First-principles data

CaAu6Si2 (space group P4/mmm, #123), neutral Si on the Au site (SiAu) (8-fold site), 36-atom cell, from the pure elements / r²SCAN+SOC / ΔEf: 0.8 eV
BaCuCrAs2 (space group I-4m2), (100) surface, 8.1 Å film / DFT-LDA / DOS within ~0.2 eV of EF: 0.492 states/eV per atom / spin polarization around the Fermi energy: 66.08 % / largest atomic spin magnetic moment: 2.730 Bohr magnetons
WTaMoRu5 (space group Cm, #8) / HSE06 hybrid DFT / ΔHf: -0.1 eV per atom
Y2RuAgC (space group P4/mmm, #123), Ta at the Y position (TaY), 1 in 12 / HSE06 hybrid DFT / DOS within ~0.4 eV of EF: 0.338 states/eV per atom
TiMnS4 (space group P2/m, #10) / rVV10 / ΔHf: -1.0 eV per atom
La2YNi(110) surface (space group P4mm, #99), 9.8 Å film / vdW-DF (remark: doubtful) / DOS within ~0.2 eV of EF: 1.141 states/eV per atom
Hg2Zn5S4Se3 (space group Cm, #8) / PBE0 / calculated maximum bandgap in the neighbourhood of the Fermi energy: 1.463 eV / calculated highest occupied to lowest unoccupied eigenvalue gap: 1.463 eV
Nb4AsP3 (space group Cm, #8) / OFR2 / DOS within ~0.4 eV of EF: 0.281 states/eV per atom
Ba2In5Al3 (space group P-4m2, #115) / PET-OMAD-S (machine-learned potential) / G_VRH: 10.15 GPa / polycrystalline Young's modulus (Hill): 28.24 GPa / stiffness matrix element C11: 58.89 GPa / stiffness matrix element C12: 31.91 GPa / stiffness matrix element C13: 33.48 GPa / stiffness matrix element C33: 76.89 GPa
alpha-quartz germania, Cd at the Ge position (CdGe), 1 in 9 / optB86b-vdW+U / net spin magnetisation per cell: 2 Bohr magnetons / largest atomic spin magnetic moment: 0.554 Bohr magnetons
V8AlGe2(001) surface (space group C2/m, #12), 16.8 Å film / CHGNet 0.3.0 (machine-learned potential) / specific surface energy: 1.9 J m⁻²
CsRbSn2O3 (space group R-3m, #166) / DFT (PBEsol) / calculated maximum bandgap in the neighbourhood of the Fermi energy: 0.974 eV / calculated highest occupied to lowest unoccupied eigenvalue gap: 0.974 eV